Q: What does rev-vdW-DF2 give for H2 adsorbed on Si-terminated Mo3Si(110)?
A: The change in zero-point vibrational energy (ZPVE) upon adsorption is 0.13 eV, the net charge of the adsorbed species by Bader analysis is -0.08 e, the ΔΦ$_{ads}$ at an area of 1.35 nm² per adsorbate is -0.12 eV and the highest-frequency harmonic mode of the adsorbate is 2916 cm^-1.

Q: What does rev-vdW-DF2 give for Ru(CO)$_{4}$ adsorption on Ru/Si-terminated CsCl-type RuSi(110)?
A: The change in zero-point vibrational energy (ZPVE) upon adsorption is 0.01 eV, the net charge of the adsorbed species by Bader analysis is -0.43 e, the ΔΦ$_{ads}$ at an area of 0.97 nm² per adsorbate is 0.58 eV and the highest-frequency harmonic mode of the adsorbate is 2034 cm^-1.

Q: What does rev-vdW-DF2 give for CH$_{3}$CH$_{2}$CH$_{2}$CH$_{3}$ on a C54 TiSi$_{2}$(131) surface terminated by both Si and Ti atoms (indexed with a < b < c)?
A: The change in zero-point vibrational energy (ZPVE) upon adsorption is 0.01 eV, the net charge of the adsorbed species by Bader analysis is -0.08 e, the ΔΦ$_{ads}$ at an area of 1.11 nm² per adsorbate is -0.70 eV and the highest-frequency harmonic mode of the adsorbate is 3000 cm^-1.

Q: What does rev-vdW-DF2 give for TiBr$_{3}$ on Al-terminated Al$_{3}$Ti(110) (remark: the program warned about an electronic state)?
A: The change in zero-point vibrational energy (ZPVE) upon adsorption is 0.02 eV, the net charge of the adsorbed species by Bader analysis is -0.94 e, the ΔΦ$_{ads}$ at an area of 1.4 nm² per adsorbate is 0.27 eV and the highest-frequency harmonic mode of the adsorbate is 272 cm^-1.

Q: What does rev-vdW-DF2 give for SiCl$_{4}$ on Co/Si-terminated CoSi$_{2}$(110)?
A: The change in zero-point vibrational energy (ZPVE) upon adsorption is 0.02 eV, the net charge of the adsorbed species by Bader analysis is -0.03 e, the ΔΦ$_{ads}$ at an area of 1.21 nm² per adsorbate is -0.29 eV and the highest-frequency harmonic mode of the adsorbate is 594 cm^-1.

Q: What does rev-vdW-DF2 give for adsorbed MoCl$_{4}$ on Mo(321) (remark: some starts fell apart, so it may be short-lived)?
A: The change in zero-point vibrational energy (ZPVE) upon adsorption is 0.01 eV, the net charge of the adsorbed species by Bader analysis is -1.64 e, the ΔΦ$_{ads}$ at an area of 1.11 nm² per adsorbate is 0.09 eV and the highest-frequency harmonic mode of the adsorbate is 254 cm^-1.

Task: estimate the rev-vdW-DF2 result for C$_{2}$H$_{2}$ on Al/Ir-terminated IrAl(110).
Answer: change in zero-point vibrational energy (ZPVE) upon adsorption 0.1 eV, net charge of the adsorbed species by Bader analysis -1.01 e, ΔΦ$_{ads}$ at an area of 1.02 nm² per adsorbate -0.45 eV and highest-frequency harmonic mode of the adsorbate 3013 cm^-1

Q: What does rev-vdW-DF2 give for CH4 adsorbed on Mo/Si-terminated tetragonal MoSi2(110)?
A: The change in zero-point vibrational energy (ZPVE) upon adsorption is 0.02 eV, the net charge of the adsorbed species by Bader analysis is -0.02 e, the ΔΦ$_{ads}$ at an area of 1.25 nm² per adsorbate is -0.24 eV and the highest-frequency harmonic mode of the adsorbate is 3068 cm^-1.

Task: estimate the rev-vdW-DF2 result for AlH2F adsorbed on Ru(0001).
Answer: change in zero-point vibrational energy (ZPVE) upon adsorption 0.04 eV, net charge of the adsorbed species by Bader analysis 0.51 e, ΔΦ$_{ads}$ at an area of 1.02 nm² per adsorbate 0.43 eV and highest-frequency harmonic mode of the adsorbate 1715 cm^-1

Task: estimate the rev-vdW-DF2 result for WCl6 adsorbed on W(110) (remark: some starts fell apart, so it may be short-lived).
Answer: change in zero-point vibrational energy (ZPVE) upon adsorption 0 eV, net charge of the adsorbed species by Bader analysis -1.23 e, ΔΦ$_{ads}$ at an area of 1.14 nm² per adsorbate 0.44 eV and highest-frequency harmonic mode of the adsorbate 373 cm^-1

Task: estimate the rev-vdW-DF2 result for Ni(PF$_{3}$)$_{4}$* on NiSi(010) (Ni/Si termination, cell with b < a < c) (remark: the surface itself rearranges).
Answer: change in zero-point vibrational energy (ZPVE) upon adsorption 0.01 eV, net charge of the adsorbed species by Bader analysis -0.12 e, ΔΦ$_{ads}$ at an area of 1.73 nm² per adsorbate -0.19 eV and highest-frequency harmonic mode of the adsorbate 894 cm^-1

Task: estimate the rev-vdW-DF2 result for CO$_{2}$ adsorbed on Ni-terminated δ-Ni$_{2}$Si(100) (axes b < a < c).
Answer: change in zero-point vibrational energy (ZPVE) upon adsorption 0 eV, net charge of the adsorbed species by Bader analysis -0.51 e, ΔΦ$_{ads}$ at an area of 1.05 nm² per adsorbate 0.40 eV and highest-frequency harmonic mode of the adsorbate 1757 cm^-1

Task: estimate the rev-vdW-DF2 result for SiFI3 adsorbed on Si-terminated TaSi2(10-12).
Answer: change in zero-point vibrational energy (ZPVE) upon adsorption 0.01 eV, net charge of the adsorbed species by Bader analysis -0.01 e, ΔΦ$_{ads}$ at an area of 1.53 nm² per adsorbate 0.05 eV and highest-frequency harmonic mode of the adsorbate 856 cm^-1

Task: estimate the rev-vdW-DF2 result for SiH3Cl adsorbed on Cu(111).
Answer: change in zero-point vibrational energy (ZPVE) upon adsorption -0.04 eV, net charge of the adsorbed species by Bader analysis -0.14 e, ΔΦ$_{ads}$ at an area of 0.9 nm² per adsorbate -0.10 eV and highest-frequency harmonic mode of the adsorbate 2156 cm^-1

Task: estimate the rev-vdW-DF2 result for surface-bound CO$_{2}$ on silicon-terminated tetragonal WSi$_{2}$(112).
Answer: change in zero-point vibrational energy (ZPVE) upon adsorption 0.01 eV, net charge of the adsorbed species by Bader analysis -1.48 e, ΔΦ$_{ads}$ at an area of 1.24 nm² per adsorbate 0.23 eV and highest-frequency harmonic mode of the adsorbate 1289 cm^-1

Q: What does rev-vdW-DF2 give for AlBr(CH$_{3}$CH(CH$_{2}$)CH$_{3}$)2 adsorbed on the Al termination of γ-TiAl(110) (remark: some starts fell apart, so it may be short-lived)?
A: The change in zero-point vibrational energy (ZPVE) upon adsorption is -0.01 eV, the net charge of the adsorbed species by Bader analysis is -0.96 e, the ΔΦ$_{ads}$ at an area of 1.83 nm² per adsorbate is -0.01 eV and the highest-frequency harmonic mode of the adsorbate is 2999 cm^-1.

Task: estimate the rev-vdW-DF2 result for CH3Cl adsorbed on Si/Ti-terminated Ti5Si3(0001) (remark: the program warned about an electronic state; some starts fell apart, so it may be short-lived).
Answer: change in zero-point vibrational energy (ZPVE) upon adsorption 0.03 eV, net charge of the adsorbed species by Bader analysis -0.05 e, ΔΦ$_{ads}$ at an area of 1.44 nm² per adsorbate -0.49 eV and highest-frequency harmonic mode of the adsorbate 3091 cm^-1

Q: What does rev-vdW-DF2 give for SiCl$_{3}$N(CH$_{3}$)$_{2}$ adsorbate on PtSi(011) with Si termination, indexed with axes b < a < c?
A: The change in zero-point vibrational energy (ZPVE) upon adsorption is 0.05 eV, the net charge of the adsorbed species by Bader analysis is 0.00 e, the ΔΦ$_{ads}$ at an area of 1.58 nm² per adsorbate is -0.83 eV and the highest-frequency harmonic mode of the adsorbate is 3043 cm^-1.

Q: What does rev-vdW-DF2 give for NH$_{3}$ on Si-terminated NiSi$_{2}$(111)?
A: The change in zero-point vibrational energy (ZPVE) upon adsorption is 0.11 eV, the net charge of the adsorbed species by Bader analysis is 0.02 e, the ΔΦ$_{ads}$ at an area of 1.15 nm² per adsorbate is -0.97 eV and the highest-frequency harmonic mode of the adsorbate is 3382 cm^-1.

Task: estimate the rev-vdW-DF2 result for PF$_{3}$ on Co/Si-terminated CoSi(100).
Answer: change in zero-point vibrational energy (ZPVE) upon adsorption 0.05 eV, net charge of the adsorbed species by Bader analysis -0.08 e, ΔΦ$_{ads}$ at an area of 1.17 nm² per adsorbate 0.27 eV and highest-frequency harmonic mode of the adsorbate 813 cm^-1

Q: What does rev-vdW-DF2 give for SiH3OC(CF3)(CHC(CF3)(O)) adsorbed on Ir(211) (remark: some starts fell apart, so it may be short-lived)?
A: The change in zero-point vibrational energy (ZPVE) upon adsorption is -0.02 eV, the net charge of the adsorbed species by Bader analysis is -0.61 e, the ΔΦ$_{ads}$ at an area of 1.82 nm² per adsorbate is 0.03 eV and the highest-frequency harmonic mode of the adsorbate is 3066 cm^-1.

Q: What does rev-vdW-DF2 give for NH$_{3}$ on Al-terminated Al$_{3}$Ta(110)?
A: The change in zero-point vibrational energy (ZPVE) upon adsorption is 0.1 eV, the net charge of the adsorbed species by Bader analysis is -0.05 e, the ΔΦ$_{ads}$ at an area of 1.4 nm² per adsorbate is -0.68 eV and the highest-frequency harmonic mode of the adsorbate is 3415 cm^-1.

Task: estimate the rev-vdW-DF2 result for Al(Me-amd)(CH3)2 adsorbed on Al-terminated θ-CuAl2(001) (Me-amd: N,N'-dimethylacetamidinate) (remark: some starts fell apart, so it may be short-lived).
Answer: change in zero-point vibrational energy (ZPVE) upon adsorption 0.03 eV, net charge of the adsorbed species by Bader analysis -1.65 e, ΔΦ$_{ads}$ at an area of 1.46 nm² per adsorbate -0.25 eV and highest-frequency harmonic mode of the adsorbate 3009 cm^-1

Q: What does rev-vdW-DF2 give for O2 adsorbed on Si-terminated ZrSi2(021) (axes c < a < b) (remark: some starts fell apart, so it may be short-lived)?
A: The change in zero-point vibrational energy (ZPVE) upon adsorption is 0.05 eV, the net charge of the adsorbed species by Bader analysis is -1.37 e, the ΔΦ$_{ads}$ at an area of 0.92 nm² per adsorbate is 0.36 eV and the highest-frequency harmonic mode of the adsorbate is 796 cm^-1.